Simulation summary

Al3Sc (space group Pm-3m), Sb dissolved, rich limits from the elemental reference phases or the onset of spontaneous vacancy formation, neglecting secondary compound phases / RPBE on r²SCAN geometries (remark: the same calculation in r2SCAN missed its lab check) / equilibrium activation energy for diffusion by the Al vacancy mechanism, relative to its most stable site (Al-rich limit) 1.95 eV / equilibrium activation energy for diffusion by the Al vacancy mechanism, relative to its most stable site (Sc-rich limit) 1.37 eV
PtAl2 (space group Fm-3m), Ga dissolved, rich limits from the elemental reference phases or the onset of spontaneous vacancy formation, neglecting secondary compound phases / optB86b-vdW on r²SCAN geometries (remark: the same calculation in r2SCAN missed its lab check) / equilibrium activation energy for diffusion by the Al vacancy mechanism, relative to its most stable site (Pt-rich limit) 1.88 eV / equilibrium activation energy for diffusion by the Al vacancy mechanism, relative to its most stable site (Al-rich limit) 4.16 eV
NiAl (space group Pm-3m), Ca dissolved, rich limits from the elemental reference phases or the onset of spontaneous vacancy formation, neglecting secondary compound phases / PBEsol on r²SCAN geometries (remark: the same calculation in r2SCAN missed its lab check) / equilibrium activation energy for diffusion by the Al vacancy mechanism, relative to its most stable site (Ni-rich limit) 2.57 eV / equilibrium activation energy for diffusion by the Al vacancy mechanism, relative to its most stable site (Al-rich limit) 3.69 eV
RhAl (space group Pm-3m), Sb dissolved, rich limits from the elemental reference phases or the onset of spontaneous vacancy formation, neglecting secondary compound phases / PBEsol on r²SCAN geometries (remark: the same calculation in r2SCAN missed its lab check; this route is in doubt) / equilibrium activation energy for diffusion by the Al vacancy mechanism, relative to its most stable site (Rh-rich limit) 1.63 eV / equilibrium activation energy for diffusion by the Al vacancy mechanism, relative to its most stable site (Al-rich limit) 3.56 eV